DFT results

With r²SCAN, we obtain for Mo2Al (space group I4/mcm) a product of resistivity and electron mean free path along the c direction of 7.777 10⁻¹⁶ Ω m².
With PBEsol, we obtain for ordered Mg0.5Zn0.5Cu (space group P4/mmm, No. 123) a product of resistivity and electron mean free path along the c direction of 7.818 10⁻¹⁶ Ω m².
With PBEsol, we obtain for BaGe2PdRh (space group I-4m2, No. 119) (keeping the BaCoRhGe2 lattice) a product of resistivity and electron mean free path along the c direction of 13.58 10⁻¹⁶ Ω m².
With PBEsol, we obtain for CaGa4 (space group I4/mmm, No. 139) (keeping the BaGa4 lattice) a product of resistivity and electron mean free path along the c direction of 20.26 10⁻¹⁶ Ω m².
With r²SCAN, we obtain for HfPdGe (space group P63mc) a product of resistivity and electron mean free path along the c direction of 44.10 10⁻¹⁶ Ω m².
Calculations on LaPd3Au2 (space group P6/mmm) (on the lattice of SrPd3Au2) with r²SCAN yield a product of resistivity and electron mean free path along the c direction of 10.72 10⁻¹⁶ Ω m².
With r²SCAN, we obtain for MgCo3Al2 (space group P4/mmm) a product of resistivity and electron mean free path along the c direction of 17.28 10⁻¹⁶ Ω m².
With PBEsol, we obtain for AlSeZr (space group P4/nmm, No. 129) (keeping the ZrGaSe lattice) (remark: doubtful) a product of resistivity and electron mean free path along the c direction of 32.16 10⁻¹⁶ Ω m².
Calculations on AlCuNb (space group P6_3/mmc, No. 194) with r²SCAN yield a product of resistivity and electron mean free path along the c direction of 9.533 10⁻¹⁶ Ω m².
With PBEsol, we obtain for Ge2Ta (space group I4/mcm, No. 140) a product of resistivity and electron mean free path along the c direction of 9.848 10⁻¹⁶ Ω m².
Calculations on BaGa2Si2 (space group P-3m1, No. 164) with PBEsol yield a product of resistivity and electron mean free path along the c direction of 48.01 10⁻¹⁶ Ω m².
Calculations on BIr (space group P6_3/mmc, No. 194) with PBEsol yield a product of resistivity and electron mean free path along the c direction of 13.52 10⁻¹⁶ Ω m².
Calculations on SY2 (space group P6_3mc, No. 186) (keeping the Sc2S lattice) with r²SCAN yield a product of resistivity and electron mean free path along the c direction of 42.21 10⁻¹⁶ Ω m².
Calculations on Ge2LaMgRu2 (space group P4mm, No. 99) with r²SCAN yield a product of resistivity and electron mean free path along the c direction of 36.59 10⁻¹⁶ Ω m².
With r²SCAN, we obtain for MgZrCu (space group P4/nmm) (on the lattice of MgZrAg) a product of resistivity and electron mean free path along the c direction of 19.90 10⁻¹⁶ Ω m².
Calculations on Cu3Te2 (space group P4mm, No. 99) (keeping the Ag3Te2 lattice) with r²SCAN (remark: doubtful: a control may not isolate what it is meant to, or may not be quite as described) yield a product of resistivity and electron mean free path along the c direction of 100.4 10⁻¹⁶ Ω m².
Calculations on Ga2La (space group I4_1/amd, No. 141) with PBEsol yield a product of resistivity and electron mean free path along the c direction of 16.51 10⁻¹⁶ Ω m².
With r²SCAN, we obtain for Al2CuPtTi2 (space group P-6m2, No. 187) a product of resistivity and electron mean free path along the c direction of 4.802 10⁻¹⁶ Ω m².
With PBEsol, we obtain for As2BaHfRu (space group I-4m2, No. 119) a product of resistivity and electron mean free path along the c direction of 68.61 10⁻¹⁶ Ω m².
Calculations on Ag3LaZn2 (space group P6/mmm, No. 191) with r²SCAN yield a product of resistivity and electron mean free path along the c direction of 8.452 10⁻¹⁶ Ω m².
With r²SCAN, we obtain for BaZrPt (space group P4/nmm) a product of resistivity and electron mean free path along the c direction of 24.89 10⁻¹⁶ Ω m².
With r²SCAN, we obtain for Au4SiP (space group R-3m) a product of resistivity and electron mean free path along the c direction of 11.60 10⁻¹⁶ Ω m².
Calculations on Sr2IrZnC (space group P4/mmm) (on the lattice of Sr2IrAuC) with PBEsol yield a product of resistivity and electron mean free path along the c direction of 9.282 10⁻¹⁶ Ω m².
With r²SCAN, we obtain for Al2Au2LaZn (space group P-3m1, No. 164) (keeping the LaAu2ZnGa2 lattice) a product of resistivity and electron mean free path along the c direction of 20.30 10⁻¹⁶ Ω m².
With PBEsol, we obtain for Ag2P2Sr (space group I4/mmm, No. 139) (keeping the SrPd2P2 lattice) a product of resistivity and electron mean free path along the c direction of 38.67 10⁻¹⁶ Ω m².
Calculations on AuCuHf (space group P4/nmm, No. 129) with r²SCAN yield a product of resistivity and electron mean free path along the c direction of 39.08 10⁻¹⁶ Ω m².
With r²SCAN, we obtain for AlIn2La (space group P4/mmm, No. 123) a product of resistivity and electron mean free path along the c direction of 13.70 10⁻¹⁶ Ω m².
Calculations on Ta2VW3 (space group P4/mmm, No. 123) (keeping the TiTa2W3 lattice) with r²SCAN yield a product of resistivity and electron mean free path along the c direction of 8.034 10⁻¹⁶ Ω m².
Calculations on BaRh3B2 (space group P6/mmm) with r²SCAN yield a product of resistivity and electron mean free path along the c direction of 13.57 10⁻¹⁶ Ω m².
Calculations on MgSn5 (space group R32) with PBEsol yield a product of resistivity and electron mean free path along the c direction of 10.06 10⁻¹⁶ Ω m².
Calculations on Au2CuInSb2 (space group P-4m2, No. 115) (keeping the AgAu2InSb2 lattice) with PBEsol yield a product of resistivity and electron mean free path along the c direction of 17.09 10⁻¹⁶ Ω m².
Calculations on AgCd5 (space group P-6m2, No. 187) with PBEsol yield a product of resistivity and electron mean free path along the c direction of 15.80 10⁻¹⁶ Ω m², a Hill-averaged Poisson ratio of 0.373, a polycrystalline longitudinal elastic wave velocity vl of 3.226 km s⁻¹, an isotropic aggregate VS of 1.452 km s⁻¹ and a Debye temperature (elastic) of 180.5 K.